With scalar-relativistic r2SCAN, we obtain for an isolated pair of neutral Lu and Ir atoms (lowest electronic state found) an energy difference ΔE between the second-lowest and lowest electronic configurations found at a separation of 0.45 Å of 0.05 eV, an energy difference ΔE between the second-lowest and lowest electronic configurations found at a separation of 0.5 Å of 0.25 eV, an energy difference ΔE between the second-lowest and lowest electronic configurations found at a separation of 0.6 Å of 0.11 eV, an energy difference ΔE between the second-lowest and lowest electronic configurations found at a separation of 0.7 Å of 0.17 eV, an energy difference ΔE between the second-lowest and lowest electronic configurations found at a separation of 0.8 Å of 0.17 eV and an energy difference ΔE between the second-lowest and lowest electronic configurations found at a separation of 0.9 Å of 0.06 eV.

With scalar-relativistic r2SCAN, we obtain for an isolated pair of neutral Ga and Rh atoms (lowest electronic state found) an energy difference ΔE between the second-lowest and lowest electronic configurations found at a separation of 1 Å of 0.29 eV, an energy difference ΔE between the second-lowest and lowest electronic configurations found at a separation of 1.1 Å of 0.61 eV, an energy difference ΔE between the second-lowest and lowest electronic configurations found at a separation of 1.2 Å of 0.45 eV, an energy difference ΔE between the second-lowest and lowest electronic configurations found at a separation of 1.3 Å of 0.89 eV, an energy difference ΔE between the second-lowest and lowest electronic configurations found at a separation of 1.8 Å of 0.46 eV and an energy difference ΔE between the second-lowest and lowest electronic configurations found at a separation of 2 Å of 0.05 eV.

Calculations on an isolated neutral Ru–I atom pair (lowest-lying electronic state obtained) with scalar-relativistic r2SCAN yield an energy difference ΔE between the second-lowest and lowest electronic configurations found at a separation of 1.1 Å of 0.07 eV, an energy difference ΔE between the second-lowest and lowest electronic configurations found at a separation of 1.2 Å of 0.22 eV, an energy difference ΔE between the second-lowest and lowest electronic configurations found at a separation of 1.3 Å of 0.97 eV, an energy difference ΔE between the second-lowest and lowest electronic configurations found at a separation of 1.4 Å of 0.11 eV, an energy difference ΔE between the second-lowest and lowest electronic configurations found at a separation of 1.5 Å of 0.14 eV and an energy difference ΔE between the second-lowest and lowest electronic configurations found at a separation of 1.6 Å of 0.33 eV.

Calculations on an isolated neutral Mg–Ti atom pair (lowest-lying electronic state obtained) with scalar-relativistic r2SCAN yield an energy difference ΔE between the second-lowest and lowest electronic configurations found at a separation of 1.5 Å of 0.06 eV, an energy difference ΔE between the second-lowest and lowest electronic configurations found at a separation of 1.6 Å of 0.04 eV, an energy difference ΔE between the second-lowest and lowest electronic configurations found at a separation of 1.8 Å of 0.52 eV, an energy difference ΔE between the second-lowest and lowest electronic configurations found at a separation of 2 Å of 0.56 eV, an energy difference ΔE between the second-lowest and lowest electronic configurations found at a separation of 2.2 Å of 0.34 eV and an energy difference ΔE between the second-lowest and lowest electronic configurations found at a separation of 2.4 Å of 0.22 eV.